| Compound | Symmetry | System | Method | Remark | Result |
|---|---|---|---|---|---|
| gas-phase dissociative electron attachment e⁻ + TeH(hmds) → Te(hmds) + H⁻ | - | hmds: bis(trimethylsilyl)amido | r2SCAN-D4//ωB97X-D3(BJ) | not checked against measurements | 0 K thermochemical threshold energy 1.80 eV |
| a shorted capacitor of wurtzite Ga0.67Sc0.33N (0001) between Hf(0001) electrodes | - | 8 cation planes thick, ordered alloy with zigzag chains of the rarer cation, hcp Hf strained to fit the film, single domain, at the interface that the polarization points toward | r2SCAN+rVV10 | not checked against measurements; an interface reacted; the film reconstructed here | film–electrode spacing, measured from the outermost cations to the first electrode plane 2.27 angstrom; intralayer buckling of the electrode's 1st layer 0.59 angstrom; Bader charge summed over the near half of the electrode, per interface area 21.57 e/nm²; mean Bader charge on the outermost nitrogen atoms of the film -1.76 e; height of the film's outermost N atom relative to its last cation plane 3.15 angstrom |
| reaction Hf(CH3NCH2)(N(CH3)2)2(Cp)* → Hf(N(CH3)2)2(Cp)* + CH3NCH2* on Si-terminated HfSi(210) (axes b < c < a) | - | - | rev-vdW-DF2 | this method puts whole depositions too far uphill | energy of reaction with all species adsorbed separately -0.93 eV |
| pristine Ni(111) | - | Cl atom (bonded to 3 Ni of the surface) of the adsorbed product of the step MoCl5 → MoCl4* + Cl*, adsorbate coverage of 1.20 per nm² | r2SCAN on r2SCAN+rVV10 geometries | the product may have lower forms | initial-state Bader charge of Cl (no core hole) -0.49 e; net Bader charge of the core-ionized chlorine atom, core-hole charge included -0.02 e; number of electrons gained by the adsorbate on core-hole formation from Bader analysis, which overestimates the charge transfer 0.64 |
| Ta_Al substitution at the Σ3 (111)[1-10] STGB in CsCl-type RuAl | - | solute coverage of 6.49 nm⁻² | PBEsol + Landauer transport | the same calculation in r2SCAN missed its lab check on pure metals' clean boundaries; the solute hardly binds there; the solute's site lies off the boundary plane; may not be converged | impurity-induced excess boundary resistance (resistance × area) 0.39 fΩ m²; specific resistance 1.89 fΩ m²; average electron reflection coefficient 72.3 %; ballistic Landauer conductance per unit area 0.3828 ×10¹⁵ S/m² |
| Rh(CF<sub>3</sub>C(O)CC(CF<sub>3</sub>)O)(ads) on Rh(100) | - | - | r2SCAN+rVV10//rev-vdW-DF2 | the same calculation in rev-vdW-DF2 missed its lab check; a bond is so stretched that an adsorbate may be little more than its pieces; a ligand is bound by another atom than usual | formation energy referenced to solid Rh and gas-phase H<sub>2</sub>O, CH<sub>4</sub>, HF and H<sub>2</sub> 9.30 eV |
| pre-reaction complex of the gas-phase insertion Pt(CH<sub>3</sub>)<sub>2</sub>(CO)<sub>2</sub> + SiCl<sub>2</sub> → Pt(SiCl<sub>2</sub>CH<sub>3</sub>)(CH<sub>3</sub>)(CO)<sub>2</sub> | - | total electron spin 0 | ωB97X-D3(BJ) | - | Pt–C distance (bond broken in the reaction) 2.08 angstrom; Pt-C MBO (bond broken on reaction) 0.90; Pt-Si internuclear distance for the bond formed in going from reactants to products 2.56 angstrom; MBO of the Pt–Si bond that forms in the reaction 0.54; Si-C internuclear distance for the bond formed in going from reactants to products 3.37 angstrom; MBO of the Si–C bond that forms in the reaction 0.03 |
| α-quartz SiO2 | P3221 | P on Si's site next to a vacancy of Si, net spin 0 μB at charge -1 and 1 μB at charge -2 | HISS | one charge is never the lowest (negative U); this method missed its lab check | (−/2−) double acceptor level above the valence band 6.07 eV; (−/2−) double acceptor level below the conduction band 2.90 eV |
| regular Si-N bond in the near-interface region between nitrided SiO<sub>2</sub> and the polar faces of 4H-SiC | - | 0.3 Å into the amorphous SiO2 from interface 1, the Si face, (0001), of 4H-SiC against nitrided SiO2, total charge 0, reaction: Si-N + HF → Si-F + H-N | HSE06 | one path at one site in one model; an end point may not be fully relaxed; the path dips below its start; not checked against measurements | total-energy change from initial to final state 0.47 eV |
| disilicon dinitride oxide (Si<sub>2</sub>N<sub>2</sub>O) | Cmc2<sub>1</sub> | interstitial Hf (Hf<sub>i</sub>) diffusion, path: the lowest for long-range travel along one line, charge +2 | r2SCAN | the supercell may bias an open shell's anisotropy; not checked against measurements | migration energy E<sub>m</sub> at ΔV/V<sub>0</sub> = -1.5% (hydrostatic) 1.281 eV; migration energy E<sub>m</sub> at ΔV/V<sub>0</sub> = +1.5% (hydrostatic) 1.187 eV; activation energy for migration under -2% biaxial strain in the (001) plane 1.433 eV; activation energy for migration under +2% biaxial strain in the (001) plane 0.977 eV; migration energy at -1% strain under uniaxial stress along [100] 1.263 eV; migration energy at +1% strain under uniaxial stress along [100] 1.217 eV |
| zircon-type hafnium silicate | - | substitutional Co impurity at the Hf site (CoHf), charge -1, spin 2, about C2v symmetry, nucleus: O with 1 Si at 1.62 Å, 1 Hf at 2.10 Å and 1 Co at 2.12 Å, 2.12 Å from the atom with the most spin, mean of 2 alike | r2SCAN on HSE06 geometries | in a test radical the isotropic part was over 25% off the all-electron value | a<sub>iso</sub>(¹⁷O) -14.5 MHz; uniaxial hyperfine constant b of the oxygen-17 nucleus (A∥ = a + 2b) -6.10 MHz |
| InGaZnO4 | P2/m | W on In's site next to a vacancy of Ga, with its cations ordered, on the In site with 6 O neighbours at a mean 2.19 Å, net spin 0 μB at charge 0 and 1 μB at charge -1, in a metastable form at charge 0 | HSE06 + one-dimensional multiphonon theory | the same atoms are lower as another defect; such values missed their lab check badly, and real capture can be far faster | direct multiphonon electron capture cross-section at 300 K, charge state 0 3e-18 cm²; direct multiphonon electron capture cross-section at 150 K, charge state 0 6.9e-21 cm²; direct multiphonon electron capture cross-section at 450 K, charge state 0 2.8e-17 cm²; direct multiphonon electron capture coefficient at 300 K for the defect in charge state 0 7e-11 cm³/s; thermal activation energy of σ<sub>n</sub> near 300 K, electron capture at q = 0 0.17 eV |
| rhodium aluminide (RhAl) | Pm-3m | vacancy-mediated migration of La, substitutional on the Rh site, paired with V_Rh | RPBE on r2SCAN geometries | the same calculation in r2SCAN missed its lab check; may not be converged with the cell's size; an upper bound | extrinsic diffusion activation energy (fixed vacancy concentration) 2.53 eV |
| luzonite-type Ga<sub>0.75</sub>Al<sub>0.25</sub>As | - | substitutional Na impurity at the Al site (NaAl), ordered alloy, chemical potentials referenced to the elemental phases | HSE06 | not checked against measurements | ΔH<sub>f</sub> (E<sub>F</sub> = E<sub>VBM</sub> + E<sub>g</sub>/2) 2.68 eV; most stable charge state with the Fermi level at midgap -2 e; formation energy at the VBM for charge state 0 3.30 eV; formation energy at the VBM for charge state -1 3.61 eV; formation energy at the VBM for charge state -2 4.35 eV |
| pristine Mo(110) | - | ordered monolayer of the carboxylic acid C8H8O2 (R-COOH → RCOO* + ½ H2, R = benzyl), areal density 4.09 nm⁻², 2-molecule supercell | BEEF-vdW on rev-vdW-DF2 geometries | not checked against measurements | work function Φ of the uncoated substrate 4.79 eV |
| perovskite BaTiO3 with 1 Sr for Ba and 1 Zr for Ti in 8 formula units | - | one quasi-random cell, stress-free, space group R3m, pseudocubic axes a ≤ b ≤ c | PBEsol | the same calculation in PBEsol on the r2SCAN+rVV10 structure missed its lab check | optical dielectric constant along the a axis 5.74; ε<sub>∞</sub> along b 5.74; high-frequency dielectric constant along c 5.74 |
| a free-standing (101) film of 4 cation layers cut from polar orthorhombic (Pca21) HfO2 | - | polar axis c, 1×2 cell, with 1 × (O²⁻ added on the positive face and O²⁻ taken off on the negative face) per 73 Å² cell | r2SCAN on r2SCAN+rVV10 geometries | not checked against measurements; the bare film is only metastable; it may have no barrier to the lower form; only metastable | reaction energy ΔE<sub>r</sub> for placing charges on the bare slab's two surfaces (per pair, exothermic if negative) -0.731 eV |
| gaseous MoO2(OiPr) | - | name: isopropoxodioxomolybdenum | binary-encounter-Bethe (BEB) theory on G0W0 levels//ωB97X-D3(BJ) | not checked against measurements | total cross section for ionization by electron impact at 10 eV 0.0787 Å²; total cross section for ionization by electron impact at 12 eV 0.376 Å²; total cross section for ionization by electron impact at 15 eV 1.86 Å²; total cross section for ionization by electron impact at 20 eV 5.61 Å²; total cross section for ionization by electron impact at 30 eV 11.2 Å²; total cross section for ionization by electron impact at 50 eV 16.1 Å² |
| gas-phase Cr(CO)<sub>4</sub>(OH<sub>2</sub>)⁺ production via e⁻ + Cr(CO)<sub>5</sub>(OH<sub>2</sub>) → Cr(CO)<sub>4</sub>(OH<sub>2</sub>)⁺ + CO + 2e⁻ | - | - | ωB97M-V//ωB97X-D3(BJ) | not checked against measurements; far from the other functionals; the double hybrid and the other functionals disagree; a ground state's spin is unsure | 0 K thermochemical threshold energy 7.77 eV |
| amorphous Ga-Zn mixed oxide with a molar Ga-to-Zn ratio of 5:1 | - | O atom (bonded to 3 Ga; 3.90 Å from the defect) at interstitial H (charge +1; as a hydroxyl; nearest metals Ga at 2.4 Å, Ga at 2.5 Å, Ga at 2.5 Å, Zn at 3.0 Å and Ga at 3.1 Å) | LAK on r2SCAN geometries | such values missed their lab check; a learned potential made the glass | nuclear quadrupole coupling constant C_Q of ¹⁷O 5.88 MHz |
| MgZn7Se8 | F-43m | Re on Zn's site, an ordered alloy, on the 4b site with 4 Se neighbours at a mean 2.47 Å | DD-RSH-CAM | - | shortest Re–Se bond length, q = +3 2.34 angstrom; Re dopant offset from the lattice site at q = +3 0.03 angstrom; shortest Re–Se bond length, q = +2 2.39 angstrom; Re dopant offset from the lattice site at q = +2 0.02 angstrom; shortest Re–Se bond length, q = +1 2.41 angstrom; Re dopant offset from the lattice site at q = +1 0.02 angstrom |
| amorphous In-Ga mixed oxide with a molar In-to-Ga ratio of 3:1 | - | O atom (bonded to 3 In and 1 Ga; 3.41 Å from the defect) at interstitial H (charge -1; as a hydroxyl; nearest metals In at 2.5 Å, In at 2.5 Å, In at 2.8 Å, In at 3.0 Å and In at 3.3 Å) | r2SCAN | such values missed their lab check; a learned potential made the glass; it may ionize in a larger cell; metals trap two of the electrons, and in HSE06 such forms are almost never as stable as charge +1; includes a lasting rearrangement of the glass | nuclear quadrupole coupling constant C_Q of ¹⁷O 2.37 MHz; η (EFG) 0.44 |
| amorphous In-Ga mixed oxide with a molar In-to-Ga ratio of 1:2 | - | O atom (bonded to 1 In and 2 Ga; to 3 Ga without the defect; 3.89 Å from the defect) at an O vacancy (charge 0; the missing O was bonded to 2 In and 1 Ga; nearest metals Ga at 1.6 Å, In at 1.7 Å, In at 2.7 Å, In at 2.9 Å and Ga at 3.4 Å) | LAK on r2SCAN geometries | such values missed their lab check; a learned potential made the glass; the sign means little, as η is near 1 | nuclear quadrupole coupling constant C_Q of ¹⁷O -3.79 MHz |
| the reaction Ru(EtCp)2* → Ru(cyclo[C(CH2CH3)CCHCHCH])(EtCp)* + H* on Ru(10-15) precovered with 5.9 NH per nm² | - | 1.69 nm² cell | harmonic transition-state theory on RPBE//rev-vdW-DF2 | the layer rearranges into a higher form than its reference, and a lower one may exist; the search may have missed a lower arrangement of the layer; the barrier may be too low, as DFT didn't follow the whole path; may be too fast, as any rise to the separated fragments isn't counted | log10 of the reactive sticking coefficient at 300 °C, neglecting site blocking by the layer -22.6 |